* InRu2Al3 [P4/mmm]: DFT (r2SCAN) (remark: without LO-TO splitting) highest optical phonon frequency at Γ 448 1/cm
* Ga1 In3 P2 Sb2 [C2, No. 5]: DFT-PBEsol average volume per atom 28 A^3/atom
* Ag2 Ga1 La2 Si1 [P3m1, No. 156]: DFT (r2SCAN) ρ0 × λ (∥ c) 66.66 10⁻¹⁶ Ω m²
* HfZr2 [P6/mmm], -1.5% biaxial strain in the (0001) plane: rev-vdW-DF2 lowest zone-center optical phonon frequency (negative if imaginary) 81.09 1/cm